{"compound": "TaNbW2S8", "space_group": "P3m1", "method": "HISS", "density of states within about 0.4 eV of the Fermi level [states/eV per atom]": 0.288}
{"compound": "orthorhombic In3NP2(010)", "space_group": "Imm2", "system": "t_film = 11.9 Å", "method": "r²SCAN", "ionization potential [eV]": 5.43}
{"compound": "Ge3N4", "space_group": "P31c", "method": "DFT-LDA", "remark": "doubtful: it includes the strain energy of another functional's geometry", "formation energy [eV per atom]": -0.46, "lab value": "Ge3N4 (phase not stated): formation enthalpy = -61.9 kJ/mol (298 K)"}
{"compound": "trigonal SrPtPdO6(11-20)", "space_group": "P312", "system": "t_film = 5.2 Å", "method": "GGA-PBEsol", "electron affinity [eV]": 6.05}
{"compound": "AuInSn", "space_group": "Cm", "method": "HISS", "density of states within about 0.4 eV of the Fermi level [states/eV per atom]": 0.309}
{"compound": "tetragonal Sr2Zr2Sb2OF2", "space_group": "I4/mmm", "system": "F_i^0 center, calculated in a cell of 36 atoms", "method": "GGA-PBEsol", "density of states within about 0.4 eV of the Fermi level [states/eV per atom]": 0.283}
{"compound": "HfZr3Ti4As4", "space_group": "Amm2", "method": "GGA-PBEsol", "bulk modulus [GPa]": 150}
{"compound": "orthorhombic GaBAsSb", "space_group": "Pmm2", "system": "V_As^0 center, calculated in a cell of 32 atoms", "method": "GGA-PBEsol", "remark": "doubtful: a label or description may not fit the structure that was computed", "density of states within about 0.4 eV of the Fermi level [states/eV per atom]": 0.126}
{"compound": "cubic V7Ge", "space_group": "Pm-3", "method": "DFT-LDA", "density of states within about 0.4 eV of the Fermi level [states/eV per atom]": 1.064}
{"compound": "Cu2RhSe4", "space_group": "P2/m", "system": "Br substituting for Se (next to 2 Cu and 2 Rh), 1 in 16", "method": "HSE", "substitution energy [eV]": -0.32}
{"compound": "NiAuSnSb", "space_group": "P3m1", "system": "Ga substituting for Sn, 1 in 9", "method": "PBEsol+DMFT", "largest lasting moment of a d shell in the paramagnet [μB]": 0.048, "largest instantaneous moment of a d shell [μB]": 0.955}
{"compound": "trigonal Cd3S2Te(11-20)", "space_group": "P3m1", "system": "t_film = 10.7 Å", "method": "mTASK", "computed band gap [eV]": 2.58}